When a C monovacancy neighboring vanadium on the Si site in 4H-silicon carbide (ground-state configuration in each charge state) is calculated with HSE06 (remark: the spin is unsure; not checked against measurements), the transition level above the valence band top at a hydrostatic volume change of +1.5% (0/-1) is 1.766 eV, the transition level above the valence band top at -2% biaxial strain in the (001) plane (0/-1) is 1.845 eV, the transition level above the valence band top at +2% biaxial strain in the (001) plane (0/-1) is 1.531 eV, the transition level above the valence band top at -1% strain under uniaxial stress along [100] in the most favourable orientation (0/-1) is 1.786 eV and the transition level above the valence band top at +1% strain under uniaxial stress along [100] in the most favourable orientation (0/-1) is 1.734 eV.

When the Si_Hf–N_O complex in hafnium orthosilicate (space group I41/amd) (ground-state configuration in each charge state) is calculated with HSE06 (remark: the supercell may bias an open shell's anisotropy; it may have changed its form; a charge isn't stable at this strain; not checked against measurements), the transition level above the valence band top at a hydrostatic volume change of +1.5% (0/-1) is 2.430 eV and the transition level above the valence band top at +2% biaxial strain in the (001) plane (0/-1) is 2.322 eV.

When the F_O–Al_Y complex in cubic yttrium(III) oxide (ground-state configuration in each charge state) is calculated with HSE06 (remark: the supercell may bias an open shell's anisotropy; a charge isn't stable at this strain; not checked against measurements), the transition level above the valence band top at a hydrostatic volume change of +1.5% (+1/0) is 4.970 eV and the transition level above the valence band top at +2% biaxial strain in the (001) plane in the most favourable orientation (+1/0) is 4.925 eV.